DFT results

r2SCAN predicts that Mg at the Σ11 (332) symmetric tilt grain boundary about [1-10] in bcc Mo (on a Mo site at a distance of 1.9 Å from the grain boundary plane, 1 solute atom per 0.93 nm² of boundary) (remark: this method missed its lab check) has an impurity segregation energy with respect to the substitutional position in bulk Mo (negative = attractive) of 0.25 eV.